{"compound": "ordered GaSb₀.₈₇₅P₀.₁₂₅", "space_group": "F4̄3m, No. 216", "method": "r2SCAN+D3(BJ)-ATM", "enthalpy of mixing ΔH_mix from the F4̄3m end members GaP and GaSb [meV atom⁻¹]": 33.77}